r²SCAN gives BaCo4B4 (P42/n, #86) a nearest neighbours (B–B) of 1.82 Å, a nearest neighbours (Co–B) of 1.99 Å and a nearest neighbours (Ba–B) of 2.87 Å.

r²SCAN predicts that Ba2Ca(HPO4)2(H2PO4)2 (P21/c, #14) has an electrons per atom (filled shells, Ba 5p) of 6.0, a band centre from the valence band top (filled shells, Ba 5p) of -10.06 eV, an electrons per atom (filled shells, H 1s) of 0.4, a band centre from the valence band top (filled shells, H 1s) of -7.48 eV, an electrons per atom (filled shells, P 3p) of 1.1 and a band centre from the valence band top (filled shells, P 3p) of -4.85 eV.